{"compound": "orthorhombic ordered Ga0.8Al0.2As", "space_group": "#44", "system": "[100] axis strained uniaxially by -0.75%", "method": "GFN1-xTB (tight binding)", "atomic volume [Å³ per atom]": 23.5}